According to r²SCAN, the bound vacancy–helium pair in W (tungsten) (space group Im-3m, #229) (remark: not checked against measurements) has a log10 of the vacancies per host atom needed to trap half of the He (100 °C) of -64.3, a log10 of the vacancies per host atom needed to trap half of the He (400 °C) of -35.3 and a log10 of the vacancies per host atom needed to trap half of the He (800 °C) of -21.8.
At the r²SCAN level, He trapped at a vacancy of Al in CuAl2 (space group I4/mcm) (remark: not checked against measurements) shows a log10 of the vacancies per host atom needed to trap half of the He (100 °C) of -19.3, a log10 of the vacancies per host atom needed to trap half of the He (400 °C) of -10.9 and a log10 of the vacancies per host atom needed to trap half of the He (800 °C) of -7.1.